{"compound": "Mn6Co5Pt", "space_group": "#71", "system": "(001) surface plane, 12.1 Å film", "method": "r2SCAN", "mean nearest-neighbor separation [Å]": 2.476, "film thickness (nucleus to nucleus) [Å]": 10.36, "closest atom–atom distance [Å]": 2.443}
{"compound": "Y8CGe3Te4", "space_group": "R-3m", "system": "As substituting for Ge, 1 in 6", "method": "PET-OMAD-S (machine-learned potential)", "substitution energy [eV]": -1.6}